First-principles data

crystal & symmetry & system & theory & remark & result \\
\hline
entrance complex for the GaF$_{2}$ + SiCl$_{3}$F abstraction channel of the gas-phase GaF$_{3}$ + SiCl$_{3}$ reaction & - & doublet & ωB97M-V//ωB97X-D3(BJ) & not checked against measurements & 298 K enthalpy referenced to the isolated reactants -52.7 kJ/mol \\
amorphous In-Ga-O with In:Ga = 3:1 & - & Ga atom (bonded to 5 O at 1.86 to 2.03 Å), defect-free, quenched sample 7 & HSE06 on r²SCAN geometries & such values missed their lab check; a learned potential made the glass & nuclear quadrupole coupling constant C_Q of ⁷¹Ga 25.0 MHz \\
the reaction Mo(CH2CHCH2)Cp(CO)2* → Mo(CH2CHCH2)(CO)2* + (Cp)* on Mo(321) precovered with 6.6 CO per nm² & - & 1.67 nm² cell & harmonic transition-state theory on r²SCAN+rVV10//rev-vdW-DF2 & the same calculation in rev-vdW-DF2 missed its lab check on clean surfaces' barriers; an adsorbate's ring lies on the surface, and has nearly left its metal; the barrier may be far too high, as the path may not begin at the reactant's lowest pose; the path may rise further; only an estimate, as no saddle converged; may be too fast, as any rise to the separated fragments isn't counted & log10(k$_{1}$/s⁻¹), forward step, T = 200 °C -16.7; log10(k$_{1}$/s⁻¹), forward step, T = 300 °C -11.2; log10(k$_{1}$/s⁻¹), forward step, T = 400 °C -7.4 \\
a shorted capacitor of polar (Pca21) Hf0.5Zr0.5O2 (111) between Rh(111) electrodes & - & 6 cation planes thick, ordered alloy, fcc Rh strained to fit the film, abrupt single-domain model, polarization counted from cubic fluorite, with 1/2 N added for each outermost cation at its top interface, at the bottom electrode & RPBE on r²SCAN+rVV10 geometries & the same calculation in r2SCAN+rVV10 missed its lab check; includes any change in the interface's bonding & ΔΦ$_{B}$ for electrons (P away from electrode − P toward electrode) -0.06 eV \\
reaction NiCp(NO)* → Ni(NO)* + (Cp)* on Si-terminated NiSi2(111) precovered with 5.2 CH3 per nm² & - & 1.15 nm² cell & RPBE//rev-vdW-DF2 & the reactant is unbound in this method, so this means little & forward activation barrier from the adsorbed reactant 1.23 eV \\
amorphous In-Ga-O with In:Ga = 1:5 & - & Ga atom (bonded to 4 O; to 5 O without the defect; 2.59 Å from the defect) at an O vacancy with two H 4.2 and 7.2 Å away (charge +2; as one H on metal and a hydroxyl; the missing O was bonded to 3 Ga; the metals nearest to the vacant site are Ga at 1.9 Å, Ga at 2.2 Å, Ga at 2.3 Å, Ga at 3.0 Å and Ga at 3.0 Å) & r2SCAN & such values missed their lab check; a learned potential made the glass & nuclear quadrupole coupling constant C_Q of ⁷¹Ga 19.8 MHz; EFG asymmetry parameter η 0.62 \\
free-standing (111) slab of polar orthorhombic (Pca21) Hf$_{0.5}$Zr$_{0.5}$O$_{2}$ with 6 cation layers & - & polar axis c, Hf and Zr in alternate planes, with 1 × (OH⁻ added on the positive face and H⁺ added on the negative face), doped with 1 Ti for Hf per 45 Å² cell, dopants in the outermost cation layer at the polarization's positive face & r²SCAN on r²SCAN+rVV10 geometries & the same calculation in r2SCAN+rVV10 missed its lab check & energy of Ti segregation from the film's central layers (negative if exothermic) -0.376 eV per Ti \\
PZO & Pbam, No. 55 & Fe atom occupying a Pb lattice site (FePb), on the 4g site with 4 O neighbours at a mean 2.50 Å & r²SCAN with HSE06 band edges & less sure for a partly filled d or f shell; the host's gap is unsure; this method missed its lab check & (-/2-) thermodynamic transition level above the valence band edge 3.39 eV; (-/2-) thermodynamic transition level below the conduction band edge 0.46 eV \\